Relaxed structures from a DFT study of these cases:
- the etch step (*Ge)2(*GeCl)SiCl + Cl2(g) → (*Ge)(*GeCl)SiCl2 + *GeCl (Cl2 breaking the Si-Ge back bond) on Si0.5Ge0.5(100)-(2×1), with one Cl on each dimer atom
- the etch step Cl2(g) → Cl (held as an anion, near the surface but with no covalent bond to it) + Cl (on a further Ge and a further Si), with the surface's Ge-Si parted (the first reaction of Cl2 near the Si-Ge back bond of (*Ge)2(*GeCl)SiCl) on Si0.5Ge0.5(100)-(2×1), with one Cl on each dimer atom

They can include metastable forms, forms that only their symmetry keeps from distorting, and reference structures, such as a clean host or a free molecule. Many lattices were held, and may come from another functional. Learned potentials proposed many of the starting structures, and made any amorphous part.

A slab (10 Cl, 28 Ge, 16 H and 28 Si atoms), relaxed in r2SCAN+rVV10 with the first 32 atoms held:
82
Lattice="11.0667 0 0 0 11.0667 0 0 0 27.5" pbc="T T F"
H 3.596 0.844 6.008
H 9.13 0.837 6.005
H 4.705 1.918 6.013
H 10.255 1.961 6.027
H 0.814 3.578 6.035
H 6.37 3.603 6.013
H 1.926 4.693 6.019
H 7.489 4.716 6.039
H 9.122 6.337 6.039
H 3.593 6.367 6
H 4.722 7.495 6.027
H 10.248 7.492 6.04
H 0.82 9.111 6.042
H 6.348 9.117 6.04
H 1.931 10.231 6.012
H 7.464 10.232 6.009
Ge 2.767 0 6.954
Ge 8.3 0 6.954
Si 0 2.767 6.954
Ge 5.533 2.767 6.954
Ge 2.767 5.533 6.954
Si 8.3 5.533 6.954
Si 0 8.3 6.954
Si 5.533 8.3 6.954
Si 1.383 1.383 8.337
Ge 6.917 1.383 8.337
Si 4.15 4.15 8.337
Ge 9.683 4.15 8.337
Si 1.383 6.917 8.337
Si 6.917 6.917 8.337
Ge 4.15 9.683 8.337
Ge 9.683 9.683 8.337
Si 2.723 2.807 9.666
Si 0.049 5.514 9.7
Ge 5.537 5.532 9.721
Ge 2.753 8.282 9.74
Si 8.257 8.298 9.683
Si 5.545 11.049 9.713
Ge 0.003 0.042 9.76
Ge 8.331 2.744 9.785
Ge 4.112 1.386 10.991
Ge 9.661 6.897 10.995
Si 1.365 4.124 11.121
Si 6.937 4.165 11.071
Si 1.401 9.703 11.069
Si 9.716 1.397 11.221
Ge 4.16 6.921 11.216
Ge 6.903 9.663 11.162
Ge 5.536 2.774 12.378
Si 8.276 5.541 12.383
Ge 11.055 8.321 12.381
Si 2.77 11.056 12.383
Si 0.036 2.761 12.563
Ge 2.728 5.487 12.598
Si 5.536 8.302 12.642
Ge 8.339 11.056 12.622
Si 1.432 1.295 13.828
Ge 6.833 1.412 13.937
Ge 4.216 4.095 13.949
Ge 9.654 4.223 13.858
Si 6.971 6.847 13.86
Ge 1.297 6.956 13.934
Si 9.77 9.626 13.915
Si 4.103 9.767 13.853
Si 5.015 0.437 15.141
Ge 3.265 2.176 15.13
Ge 7.764 3.326 15.14
Si 6.038 5.098 15.134
Ge 8.82 7.77 15.112
Ge 2.241 8.885 15.1
Si 0.472 10.619 15.091
Si 10.552 6.018 15.154
Cl 11.045 0.111 16.993
Cl 5.547 5.636 17.044
Cl 11.02 5.475 17.063
Cl 8.285 8.287 17.147
Cl 5.518 10.978 17.051
Cl 2.708 2.677 17.165
Cl 8.276 2.849 17.19
Cl 2.803 8.41 17.153
Cl 0.477 8.326 19.224
Cl 10.008 8.131 20.486

A slab (10 Cl, 28 Ge, 16 H and 28 Si atoms), relaxed in r2SCAN+rVV10 with the first 32 atoms held:
82
Lattice="11.0667 0 0 0 11.0667 0 0 0 27.5" pbc="T T F"
H 3.596 0.844 6.008
H 9.13 0.837 6.005
H 4.705 1.918 6.013
H 10.255 1.961 6.027
H 0.814 3.578 6.035
H 6.37 3.603 6.013
H 1.926 4.693 6.019
H 7.489 4.716 6.039
H 9.122 6.337 6.039
H 3.593 6.367 6
H 4.722 7.495 6.027
H 10.248 7.492 6.04
H 0.82 9.111 6.042
H 6.348 9.117 6.04
H 1.931 10.231 6.012
H 7.464 10.232 6.009
Ge 2.767 0 6.954
Ge 8.3 0 6.954
Si 0 2.767 6.954
Ge 5.533 2.767 6.954
Ge 2.767 5.533 6.954
Si 8.3 5.533 6.954
Si 0 8.3 6.954
Si 5.533 8.3 6.954
Si 1.383 1.383 8.337
Ge 6.917 1.383 8.337
Si 4.15 4.15 8.337
Ge 9.683 4.15 8.337
Si 1.383 6.917 8.337
Si 6.917 6.917 8.337
Ge 4.15 9.683 8.337
Ge 9.683 9.683 8.337
Si 2.726 2.802 9.662
Si 0.045 5.517 9.699
Ge 5.543 5.526 9.728
Ge 2.759 8.275 9.735
Si 8.261 8.295 9.677
Si 5.543 11.055 9.712
Ge 11.061 0.052 9.758
Ge 8.323 2.75 9.794
Ge 4.122 1.399 11
Ge 9.649 6.891 11.001
Si 1.403 9.705 11.041
Si 1.359 4.114 11.105
Si 6.935 4.167 11.102
Ge 6.911 9.668 11.141
Si 9.71 1.405 11.229
Ge 4.165 6.917 11.218
Ge 11.055 8.339 12.348
Ge 5.527 2.783 12.426
Si 8.277 5.543 12.423
Si 2.767 11.046 12.355
Si 0.034 2.773 12.569
Ge 2.727 5.46 12.578
Si 5.566 8.305 12.618
Ge 8.321 11.063 12.621
Si 1.472 1.306 13.789
Si 4.155 9.803 13.788
Ge 9.652 4.216 13.911
Ge 1.243 6.916 13.854
Si 6.961 6.86 13.893
Si 9.75 9.597 13.878
Ge 6.839 1.414 13.984
Ge 4.196 4.114 14.003
Ge 2.542 8.573 15.038
Ge 8.814 7.779 15.139
Si 0.109 10.984 15.093
Si 5.008 0.437 15.165
Ge 3.257 2.17 15.161
Ge 7.732 3.354 15.18
Si 6.033 5.113 15.173
Si 10.548 6.031 15.182
Cl 10.027 1.16 16.194
Cl 1.208 9.888 16.608
Cl 3.559 7.583 16.657
Cl 0.035 5.576 17.087
Cl 8.349 8.407 17.146
Cl 5.42 10.908 17.068
Cl 2.573 2.536 17.17
Cl 5.771 5.477 17.161
Cl 8.019 3.091 17.313
Cl 0.185 10.725 18.801

A slab (10 Cl, 28 Ge, 16 H and 28 Si atoms), relaxed in r2SCAN+rVV10 with the first 32 atoms held:
82
Lattice="11.0667 0 0 0 11.0667 0 0 0 27.5" pbc="T T F"
H 3.596 0.844 6.008
H 9.13 0.837 6.005
H 4.705 1.918 6.013
H 10.255 1.961 6.027
H 0.814 3.578 6.035
H 6.37 3.603 6.013
H 1.926 4.693 6.019
H 7.489 4.716 6.039
H 9.122 6.337 6.039
H 3.593 6.367 6
H 4.722 7.495 6.027
H 10.248 7.492 6.04
H 0.82 9.111 6.042
H 6.348 9.117 6.04
H 1.931 10.231 6.012
H 7.464 10.232 6.009
Ge 2.767 0 6.954
Ge 8.3 0 6.954
Si 0 2.767 6.954
Ge 5.533 2.767 6.954
Ge 2.767 5.533 6.954
Si 8.3 5.533 6.954
Si 0 8.3 6.954
Si 5.533 8.3 6.954
Si 1.383 1.383 8.337
Ge 6.917 1.383 8.337
Si 4.15 4.15 8.337
Ge 9.683 4.15 8.337
Si 1.383 6.917 8.337
Si 6.917 6.917 8.337
Ge 4.15 9.683 8.337
Ge 9.683 9.683 8.337
Si 2.723 2.806 9.666
Si 0.051 5.514 9.699
Ge 5.536 5.533 9.72
Ge 2.753 8.282 9.741
Si 8.257 8.299 9.683
Si 5.547 11.047 9.713
Ge 0.004 0.042 9.76
Ge 8.332 2.743 9.785
Ge 4.11 1.382 10.988
Ge 9.661 6.896 10.992
Si 1.366 4.123 11.12
Si 6.936 4.165 11.067
Si 1.399 9.701 11.071
Si 9.717 1.397 11.221
Ge 4.162 6.921 11.217
Ge 6.904 9.661 11.162
Ge 5.535 2.773 12.372
Si 8.278 5.539 12.381
Ge 11.052 8.319 12.381
Si 2.771 11.052 12.383
Si 0.038 2.761 12.563
Ge 2.728 5.487 12.597
Si 5.538 8.305 12.643
Ge 8.34 11.055 12.622
Si 1.436 1.294 13.825
Ge 6.833 1.413 13.93
Ge 4.219 4.097 13.945
Ge 9.656 4.222 13.857
Si 6.972 6.844 13.858
Ge 1.3 6.96 13.931
Si 9.774 9.629 13.918
Si 4.102 9.765 13.856
Si 5.017 0.439 15.135
Ge 3.269 2.178 15.125
Ge 7.765 3.323 15.137
Si 6.041 5.095 15.135
Ge 8.825 7.764 15.104
Ge 2.245 8.88 15.11
Si 0.48 10.618 15.09
Si 10.561 6.013 15.154
Cl 11.048 0.124 16.987
Cl 5.554 5.624 17.049
Cl 5.519 10.984 17.045
Cl 11.02 5.467 17.065
Cl 8.229 8.276 17.139
Cl 2.72 2.684 17.16
Cl 8.267 2.839 17.187
Cl 2.747 8.398 17.161
Cl 10.55 8.393 19.181
Cl 1 8.583 20.467

A slab (10 Cl, 28 Ge, 16 H and 28 Si atoms), relaxed in r2SCAN+rVV10 with the first 32 atoms held:
82
Lattice="11.0667 0 0 0 11.0667 0 0 0 27.5" pbc="T T F"
H 3.596 0.844 6.008
H 9.13 0.837 6.005
H 4.705 1.918 6.013
H 10.255 1.961 6.027
H 0.814 3.578 6.035
H 6.37 3.603 6.013
H 1.926 4.693 6.019
H 7.489 4.716 6.039
H 9.122 6.337 6.039
H 3.593 6.367 6
H 4.722 7.495 6.027
H 10.248 7.492 6.04
H 0.82 9.111 6.042
H 6.348 9.117 6.04
H 1.931 10.231 6.012
H 7.464 10.232 6.009
Ge 2.767 0 6.954
Ge 8.3 0 6.954
Si 0 2.767 6.954
Ge 5.533 2.767 6.954
Ge 2.767 5.533 6.954
Si 8.3 5.533 6.954
Si 0 8.3 6.954
Si 5.533 8.3 6.954
Si 1.383 1.383 8.337
Ge 6.917 1.383 8.337
Si 4.15 4.15 8.337
Ge 9.683 4.15 8.337
Si 1.383 6.917 8.337
Si 6.917 6.917 8.337
Ge 4.15 9.683 8.337
Ge 9.683 9.683 8.337
Si 2.723 2.807 9.666
Si 0.051 5.514 9.699
Ge 5.537 5.533 9.721
Ge 2.754 8.281 9.74
Si 8.257 8.299 9.683
Si 5.546 11.047 9.713
Ge 0.003 0.043 9.76
Ge 8.332 2.743 9.785
Ge 4.111 1.383 10.989
Ge 9.662 6.897 10.992
Si 1.365 4.124 11.121
Si 6.937 4.165 11.067
Si 1.401 9.702 11.069
Si 9.716 1.398 11.222
Ge 4.162 6.921 11.217
Ge 6.903 9.662 11.162
Ge 5.535 2.773 12.374
Si 8.276 5.54 12.379
Ge 11.055 8.32 12.379
Si 2.769 11.054 12.382
Si 0.035 2.763 12.565
Ge 2.727 5.487 12.598
Si 5.537 8.304 12.641
Ge 8.338 11.057 12.621
Si 1.433 1.294 13.826
Ge 6.832 1.413 13.935
Ge 4.217 4.096 13.945
Ge 9.652 4.224 13.856
Si 6.97 6.845 13.855
Ge 1.294 6.956 13.932
Si 9.77 9.625 13.911
Si 4.103 9.767 13.854
Si 5.013 0.44 15.139
Ge 3.266 2.178 15.124
Ge 7.761 3.327 15.139
Si 6.037 5.098 15.132
Ge 8.815 7.771 15.108
Ge 2.241 8.883 15.099
Si 0.471 10.617 15.087
Si 10.549 6.018 15.153
Cl 11.037 0.108 16.988
Cl 5.549 5.632 17.044
Cl 11.021 5.458 17.056
Cl 8.258 8.305 17.132
Cl 5.503 10.996 17.056
Cl 2.717 2.676 17.161
Cl 8.262 2.847 17.192
Cl 2.8 8.412 17.153
Cl 0.437 8.275 19.194
Cl 9.96 8.003 20.431

A slab (10 Cl, 28 Ge, 16 H and 28 Si atoms), relaxed in r2SCAN+rVV10 with the first 32 atoms held:
82
Lattice="11.0667 0 0 0 11.0667 0 0 0 27.5" pbc="T T F"
H 3.596 0.844 6.008
H 9.13 0.837 6.005
H 4.705 1.918 6.013
H 10.255 1.961 6.027
H 0.814 3.578 6.035
H 6.37 3.603 6.013
H 1.926 4.693 6.019
H 7.489 4.716 6.039
H 9.122 6.337 6.039
H 3.593 6.367 6
H 4.722 7.495 6.027
H 10.248 7.492 6.04
H 0.82 9.111 6.042
H 6.348 9.117 6.04
H 1.931 10.231 6.012
H 7.464 10.232 6.009
Ge 2.767 0 6.954
Ge 8.3 0 6.954
Si 0 2.767 6.954
Ge 5.533 2.767 6.954
Ge 2.767 5.533 6.954
Si 8.3 5.533 6.954
Si 0 8.3 6.954
Si 5.533 8.3 6.954
Si 1.383 1.383 8.337
Ge 6.917 1.383 8.337
Si 4.15 4.15 8.337
Ge 9.683 4.15 8.337
Si 1.383 6.917 8.337
Si 6.917 6.917 8.337
Ge 4.15 9.683 8.337
Ge 9.683 9.683 8.337
Si 2.723 2.807 9.667
Si 0.051 5.513 9.699
Ge 5.536 5.533 9.72
Ge 2.754 8.28 9.741
Si 8.258 8.298 9.683
Si 5.546 11.047 9.713
Ge 0.003 0.042 9.76
Ge 8.33 2.744 9.785
Ge 4.112 1.384 10.99
Ge 9.662 6.897 10.992
Si 1.366 4.123 11.122
Si 6.937 4.165 11.069
Si 1.401 9.702 11.068
Si 9.716 1.399 11.221
Ge 4.162 6.921 11.216
Ge 6.903 9.661 11.161
Ge 5.536 2.774 12.376
Si 8.28 5.539 12.381
Ge 11.056 8.32 12.376
Si 2.769 11.055 12.381
Si 0.037 2.761 12.566
Ge 2.73 5.486 12.598
Si 5.537 8.303 12.641
Ge 8.339 11.057 12.62
Si 1.435 1.295 13.829
Ge 6.833 1.41 13.934
Ge 4.218 4.096 13.95
Ge 9.653 4.219 13.861
Si 6.972 6.844 13.856
Ge 1.294 6.955 13.929
Si 9.774 9.626 13.908
Si 4.103 9.767 13.851
Si 5.014 0.436 15.138
Ge 3.268 2.177 15.13
Ge 7.763 3.321 15.144
Si 6.041 5.097 15.135
Ge 8.818 7.773 15.104
Ge 2.24 8.882 15.095
Si 0.474 10.616 15.089
Si 10.55 6.02 15.151
Cl 11.044 0.1 16.993
Cl 5.562 5.639 17.047
Cl 5.506 10.973 17.049
Cl 11.019 5.479 17.061
Cl 8.272 8.308 17.133
Cl 2.804 8.399 17.145
Cl 2.724 2.681 17.167
Cl 8.276 2.837 17.191
Cl 0.554 8.311 19.22
Cl 10.151 8.126 20.561

A slab (10 Cl, 28 Ge, 16 H and 28 Si atoms), relaxed in r2SCAN+rVV10 with the first 32 atoms held:
82
Lattice="11.0667 0 0 0 11.0667 0 0 0 25" pbc="T T F"
H 3.596 0.844 6.008
H 9.13 0.837 6.005
H 4.705 1.918 6.013
H 10.255 1.961 6.027
H 0.814 3.578 6.035
H 6.37 3.603 6.013
H 1.926 4.693 6.019
H 7.489 4.716 6.039
H 9.122 6.337 6.039
H 3.593 6.367 6
H 4.722 7.495 6.027
H 10.248 7.492 6.04
H 0.82 9.111 6.042
H 6.348 9.117 6.04
H 1.931 10.231 6.012
H 7.464 10.232 6.009
Ge 2.767 0 6.954
Ge 8.3 0 6.954
Si 0 2.767 6.954
Ge 5.533 2.767 6.954
Ge 2.767 5.533 6.954
Si 8.3 5.533 6.954
Si 0 8.3 6.954
Si 5.533 8.3 6.954
Si 1.383 1.383 8.337
Ge 6.917 1.383 8.337
Si 4.15 4.15 8.337
Ge 9.683 4.15 8.337
Si 1.383 6.917 8.337
Si 6.917 6.917 8.337
Ge 4.15 9.683 8.337
Ge 9.683 9.683 8.337
Si 2.715 2.828 9.668
Si 0.051 5.524 9.705
Ge 2.751 8.273 9.743
Si 8.265 8.291 9.694
Si 5.552 11.047 9.71
Ge 0.027 11.055 9.734
Ge 8.311 2.77 9.759
Ge 5.533 5.54 9.767
Ge 4.126 1.411 10.96
Ge 9.703 6.928 11.028
Si 9.682 1.347 11.077
Si 1.353 4.147 11.14
Si 6.998 4.2 11.13
Si 1.415 9.676 11.1
Ge 6.895 9.644 11.162
Ge 4.091 6.912 11.274
Si 2.82 11.054 12.345
Si 0.029 2.621 12.387
Ge 5.51 2.831 12.361
Si 8.4 5.566 12.482
Ge 11.045 8.35 12.477
Ge 8.305 0.061 12.551
Si 5.531 8.28 12.645
Ge 2.593 5.547 12.746
Si 1.467 1.305 13.733
Ge 9.654 3.885 13.806
Si 4.123 9.784 13.838
Ge 6.763 1.409 13.891
Si 7.001 6.859 13.878
Si 9.769 9.81 13.873
Ge 4.219 4.17 13.953
Ge 1.118 7.026 14.223
Ge 3.253 2.235 15.049
Si 4.953 0.487 15.139
Ge 8.574 8.178 15.109
Ge 2.288 8.97 15.132
Si 0.505 10.734 15.097
Ge 7.707 3.237 15.171
Cl 0.36 4.08 15.177
Si 6.079 5.101 15.173
Si 10.409 6.986 16.049
Cl 7.524 9.041 16.799
Cl 11.021 0.477 16.892
Cl 3.269 8.466 17.014
Cl 5.266 0.264 17.141
Cl 2.743 2.745 17.098
Cl 9.493 5.506 17.142
Cl 5.644 5.583 17.107
Cl 8.111 2.539 17.175
Cl 0.043 8.209 17.534

A slab (10 Cl, 28 Ge, 16 H and 28 Si atoms), relaxed in r2SCAN+rVV10 with the first 32 atoms held:
82
Lattice="11.0667 0 0 0 11.0667 0 0 0 25" pbc="T T F"
H 3.596 0.844 6.008
H 9.13 0.837 6.005
H 4.705 1.918 6.013
H 10.255 1.961 6.027
H 0.814 3.578 6.035
H 6.37 3.603 6.013
H 1.926 4.693 6.019
H 7.489 4.716 6.039
H 9.122 6.337 6.039
H 3.593 6.367 6
H 4.722 7.495 6.027
H 10.248 7.492 6.04
H 0.82 9.111 6.042
H 6.348 9.117 6.04
H 1.931 10.231 6.012
H 7.464 10.232 6.009
Ge 2.767 0 6.954
Ge 8.3 0 6.954
Si 0 2.767 6.954
Ge 5.533 2.767 6.954
Ge 2.767 5.533 6.954
Si 8.3 5.533 6.954
Si 0 8.3 6.954
Si 5.533 8.3 6.954
Si 1.383 1.383 8.337
Ge 6.917 1.383 8.337
Si 4.15 4.15 8.337
Ge 9.683 4.15 8.337
Si 1.383 6.917 8.337
Si 6.917 6.917 8.337
Ge 4.15 9.683 8.337
Ge 9.683 9.683 8.337
Si 2.7 2.813 9.664
Si 0.038 5.515 9.706
Ge 5.586 5.511 9.694
Ge 2.721 8.305 9.717
Si 8.264 8.292 9.694
Si 5.544 11.044 9.71
Ge 0.001 0.043 9.814
Ge 8.341 2.744 9.787
Ge 4.073 1.364 10.96
Ge 9.627 6.856 11.028
Si 1.346 4.137 11.135
Si 6.959 4.148 11.093
Ge 4.22 6.971 11.069
Si 1.363 9.636 11.146
Ge 6.924 9.677 11.16
Si 9.732 1.472 11.277
Ge 5.535 2.717 12.322
Si 2.72 0.005 12.384
Ge 2.88 5.496 12.404
Si 8.242 5.545 12.469
Ge 11.02 8.182 12.507
Ge 8.374 0 12.618
Si 5.475 8.342 12.574
Si 11.062 2.887 12.701
Si 1.37 1.297 13.844
Ge 4.213 4.063 13.841
Si 6.79 6.841 13.809
Si 4.117 9.836 13.826
Ge 6.825 1.397 13.897
Ge 1.643 6.937 13.889
Si 9.751 9.606 13.944
Ge 9.606 4.408 14.14
Si 4.986 0.509 15.138
Ge 3.225 2.199 15.058
Si 5.93 5.066 15.14
Ge 8.395 8.017 15.097
Ge 2.334 8.936 15.134
Si 0.473 10.581 15.132
Ge 7.68 3.28 15.164
Cl 1.487 5.204 15.315
Si 9.679 6.216 15.978
Cl 7.484 8.963 16.822
Cl 8.131 2.274 17.047
Cl 5.214 5.626 16.97
Cl 0.013 7.329 17.017
Cl 0.034 0.025 17.06
Cl 5.233 0.205 17.138
Cl 2.694 2.684 17.106
Cl 3.056 8.524 17.129
Cl 8.619 5.427 17.539
